DFT results

## tetragonal Ti$_{5}$Pd$_{25}$Te$_{8}$ [I4/m, #87]
PBEsol results
shear modulus: 34 GPa
Young's modulus: 84 GPa

## orthorhombic Li$_{2}$SrBr$_{4}$ [Imma, #74]
r2SCAN results
shear modulus: 8 GPa
Young's modulus: 22 GPa

## Sr5Bi3 [P63/mcm]
r2SCAN+rVV10 results
shear modulus: 22 GPa
Young's modulus: 53 GPa

## cubic Sc$_{3}$GeN [Pm-3m, #221]
r2SCAN results
shear modulus: 87 GPa
Young's modulus: 212 GPa

## orthorhombic YNiAl [Pnma, #62]
PBEsol results
shear modulus: 38 GPa
Young's modulus: 101 GPa

## 2H-barium nickel trioxide [P6$_{3}$/mmc, #194]
r2SCAN+U results
shear modulus: 29.6 GPa
Young's modulus: 80.8 GPa

## tetragonal Hf$_{2}$Os$_{4}$AlSb [P4/mmm, #123]
r2SCAN results
shear modulus: 132 GPa
Young's modulus: 335 GPa

## monoclinic diarsenic tritelluride [Cm, #8]
r2SCAN+rVV10 results
shear modulus: 17 GPa
Young's modulus: 40 GPa

## orthorhombic Ni$_{2}$MoO$_{6}$ [Pbcn, #60]
r2SCAN+U results
shear modulus: 84 GPa
Young's modulus: 211 GPa

## monoclinic Sr$_{3}$CuO$_{2}$(O$_{2}$)$_{2}$ [P2$_{1}$/c, #14]
r2SCAN+U+rVV10 results
shear modulus: 37 GPa
Young's modulus: 98 GPa

## tetragonal Ba$_{5}$Nb$_{6}$O$_{18}$ [P4/mmm, #123]
r2SCAN results
shear modulus: 105 GPa
Young's modulus: 266 GPa

## triclinic CsPd$_{15}$BS$_{2}$ [P1, #1]
r2SCAN results
shear modulus: 26 GPa
Young's modulus: 69 GPa

## triclinic Hf$_{4}$Zr$_{3}$SbO$_{16}$ [P1, #1]
r2SCAN results
shear modulus: 88 GPa
Young's modulus: 227 GPa

## LaAg3Al4O12 [Im-3]
r2SCAN results
shear modulus: 135 GPa
Young's modulus: 335 GPa

## trigonal MgZnBeTe$_{3}$ [P3$_{1}$, #144]
r2SCAN+rVV10 results
shear modulus: 23 GPa
Young's modulus: 60 GPa

## cubic Ra$_{2}$InPaO$_{6}$ [Fm-3m, #225]
r2SCAN results
shear modulus: 66 GPa
Young's modulus: 169 GPa

## orthorhombic HfTiBC [Cmcm, #63]
r2SCAN results
shear modulus: 187 GPa
Young's modulus: 441 GPa

## triclinic sodium pyrosulphate [P-1, #2]
r2SCAN results
shear modulus: 18 GPa
Young's modulus: 45 GPa

## La2Zn3Cl12 [C2/c]
r2SCAN+rVV10 results
shear modulus: 15 GPa
Young's modulus: 40 GPa

## monoclinic sodium wolframate [C2/c, #15]
r2SCAN results
shear modulus: 12 GPa
Young's modulus: 31 GPa

## rhombohedral Fe$_{35}$Ga$_{2}$Al$_{7}$Si$_{26}$ [R-3, #148]
r2SCAN results
shear modulus: 162 GPa
Young's modulus: 402 GPa

## cubic V$_{3}$WNi$_{2}$N [Fd-3m, #227]
r2SCAN results
shear modulus: 120 GPa
Young's modulus: 313 GPa

## monoclinic BaYGaTaN$_{3}$ [P2$_{1}$/m, #11]
r2SCAN results
shear modulus: 31 GPa
Young's modulus: 83 GPa

## tetragonal MgCuAs [P4/nmm, #129]
r2SCAN results
shear modulus: 39 GPa
Young's modulus: 101 GPa

## hexagonal Ta$_{3}$CdP$_{2}$S$_{2}$ [P-6m2, #187]
r2SCAN results
shear modulus: 41 GPa
Young's modulus: 107 GPa

## trigonal YAu$_{3}$Zn$_{2}$ [P-3m1, #164]
PBEsol results
shear modulus: 36 GPa
Young's modulus: 97 GPa

## PbVO4 [I41/a]
r2SCAN+U results
shear modulus: 41 GPa
Young's modulus: 110 GPa

## cubic K$_{4}$Ge$_{2}$Te [Fd-3m, #227]
r2SCAN+rVV10 results
shear modulus: 2 GPa
Young's modulus: 7 GPa

## SrNiO2 [P212121]
r2SCAN results
shear modulus: 37 GPa
Young's modulus: 95 GPa

## trigonal Nb$_{2}$WRe$_{5}$N$_{12}$ [P321, #150]
PBEsol results
shear modulus: 154 GPa
Young's modulus: 385 GPa

## tetragonal Mg$_{2}$GeSe$_{4}$ [I-4, #82]
r2SCAN+rVV10 results
shear modulus: 18 GPa
Young's modulus: 46 GPa

## tetragonal HfCd [P4mm, #99]
r2SCAN results
shear modulus: 40 GPa
Young's modulus: 104 GPa